compound & space group & system & theory & result \\
\hline
zirconium tetrachloride (ZrCl$_{4}$) & P2/c, no. 13 & under uniaxial strain of +2.4% in the [100] direction, other dimensions fixed & PBE+D3(BJ) & mean NN distance 2.397 Å; shortest bond length from Zr to its first coordination sphere 2.327 Å; d$_{max}$ from Zr to its first coordination shell 2.679 Å \\
Ru$_{2}$SrBaO$_{6}$ & Imm2, no. 44 & -1% (001) biaxial strain & LDA & d$_{max}$ from Ru to its first coordination shell 1.965 Å; out-of-plane strain ε$_{⊥}$ for the (001) orientation 0.879 % \\